In the lab, MnSe (NaCl type, Fm-3m) shows a band gap of 2.5 eV. Within PBE0, MnSe in P-3m1 is found to have a calculated widest band gap in the vicinity of the Fermi level of 2.307 eV, a calculated energy separation between the highest filled and lowest empty states of 2.307 eV and a largest atomic spin magnetic moment of 4.346 μ_B.